[LDA] TaPt in P4/mmm, No. 123, (101) facet, slab thickness = 13.8 Å: E_vac − E_F = 5.1 eV